## Ba8SrSb6 in R-3
DFT-HSE06 results
calculated band gap: 0.65 eV

## Ti2Ir5AlB2 in P4/mbm
DFT-r2SCAN results
states at the Fermi level per eV per atom of its element (Ti 3d): 0.73
states at the Fermi level per eV per atom of its element (Ir 5d): 0.42
states at the Fermi level per eV per atom of its element (Al 3p): 0.090
states at the Fermi level per eV per atom of its element (B 2p): 0.069

## ScMnRuAl in F-43m
DFT-r2SCAN results
magnetic moment: 0.00 μB per atom

## Hg3In2Se5S in R3
r²SCAN+rVV10 results
energy above hull: 34 meV/atom
cohesive energy: 2.63 eV/atom
density: 6.77 g/cm³
formation energy with spin-orbit coupling: -0.444 eV/atom

## NiPd2Pt in P4mm
DFT-r2SCAN results
interband ε2 (3 eV): 11
interband ε2 (5 eV): 4.7

## AgZnInF6 in P-31c
DFT-r2SCAN results
electron effective mass: 0.50 electron masses

## Sr2IrPd3Ge4 in P-4m2
DFT-r2SCAN results
colour CIELAB (L*): 82
colour CIELAB (a*): 1
colour CIELAB (b*): 12
colour CIELAB (C*): 12

## AgMg(SeO3)2 in C2/m
DFT-HSE06 results
sizes of the largest moments within atomic spheres (Ag): 0.48 μB
sizes of the largest moments within atomic spheres (O): 0.11 μB

## TiTa2S4 in C2/m
DFT-r2SCAN results
magnetic moment: 0.00 μB per atom

## PrGdCu2O2Se2 in P4mm
DFT-r2SCAN results
distance to the next valence band of its spin: 0.00 eV

## MgCoF5 in C2/c
DFT-HSE06 results
calculated least direct gap: 4.23 eV

## Sr3MgMn2O7 in Pmm2
r²SCAN+U results
nearest neighbours (Mn–O): 1.85 Å
nearest neighbours (Mg–O): 1.94 Å
nearest neighbours (Sr–O): 2.36 Å

## Y2ScTe in Amm2
r²SCAN+rVV10 results
electrons per atom (filled shells, Y 4d): 2.3
band centre from the Fermi level (filled shells, Y 4d): -1.48 eV
electrons per atom (filled shells, Sc 3d): 1.8
band centre from the Fermi level (filled shells, Sc 3d): -1.17 eV
electrons per atom (filled shells, Te 5s): 1.6
band centre from the Fermi level (filled shells, Te 5s): -12.72 eV

## Y3ScSb2 in Immm
r²SCAN+rVV10 results
interband ε2 (3 eV): 13
interband ε2 (5 eV): 9.7

## CsRb2Np3O12 in R-3m
DFT-HSE06 results
calculated band gap: 2.81 eV

## AgAuZn in P63/mmc
DFT-r2SCAN results
mean interband ε2 from 800 to 2500 nm: 26

## RbEuBeF6 in P21/m
DFT-r2SCAN results
calculated least direct gap: 1.02 eV

## Cs6HI3Cl2 in C2/m
r²SCAN+rVV10 results
distance to the next valence band: 1.00 eV

## KCuThS3 in Cmcm
r²SCAN shifted to the HSE06 gap results
refractive index at 589 nm (along a): 2.49
refractive index at 589 nm (along b): 2.23
refractive index at 589 nm (along c): 2.50

## LiLaO2 in P21/c
DFT-r2SCAN results
mean Bader charge (Li): 0.88 e
mean Bader charge (La): 2.06 e
mean Bader charge (O): -1.47 e

## CuHg2Pt2O6 in C2/m
DFT-r2SCAN results
formation energy: -0.50 eV per atom

## MnP-type rhodium monoarsenide
DFT-r2SCAN results
reflectance (450 nm): 49 %
reflectance (550 nm): 52 %
reflectance (633 nm): 51 %
reflectance (650 nm): 51 %

## RbLi2Br3 in Immm
r²SCAN+rVV10 results
nearest neighbours (Li–Br): 2.54 Å
nearest neighbours (Rb–Br): 3.50 Å

## K2HgSn in Cmcm
DFT-r2SCAN results
energy above hull: 0.0 meV/atom
cohesive energy: 1.69 eV/atom
density: 4.39 g/cm³
formation energy with spin-orbit coupling: -0.350 eV/atom

## LaMnInTe3 in Pnma
r²SCAN+rVV10 shifted to the HSE06 gap results
refractive index at long wavelengths: 3.25
electronic permittivity: 10.6
refractive index at 589 nm: 4.19
birefringence at long wavelengths: 0.014
birefringence at 589 nm: 0.345
onset of direct absorption at 1 per μm: 1.75 eV

## BaCoZnP in P4/nmm
r²SCAN+rVV10 results
remark: elastically unstable
density: 5.67 g/cm³

## CaIrF6 in R-3
DFT-r2SCAN results
magnetisation: 0.097 T

## Gd6MnSi2S14 in P3
DFT-r2SCAN results
largest spin moment within a sphere: 6.97 μB

## AgCuF4 in I4/mcm
r²SCAN+U results
formation energy: -1.52 eV per atom

## V3MoMn2 in P4/mmm
DFT-r2SCAN results
mean interband ε2 from 800 to 2500 nm: 45

## Sc3PdGa3Ge2 in P-62m
DFT-r2SCAN results
formation energy: -0.77 eV per atom

## ScMg3Cu8 in R3m
DFT-r2SCAN results
resistivity times mean free path along worst axis: 12.0 ×10⁻¹⁶ Ω m²